DFT results

* unsupported ultrathin film of rutile-phase TiO$_2$ (P42/mnm) consisting of 6 cation planes parallel to (110), 2×1 cell, bare, doped with 1 Sr for Ti and 1 O vacancy per 38 Å² cell, dopants in the middle layers: r2SCAN+rVV10 (remark: not checked against measurements) avg. effective CN of Sr 8.8, average length of the bonds formed by strontium 2.616 Å, average Bader effective charge of Sr 1.64 e, shortest Sr–V_O distance 0.98 Å, bond-vector change averaged over bonds far from the dopants 0.04 Å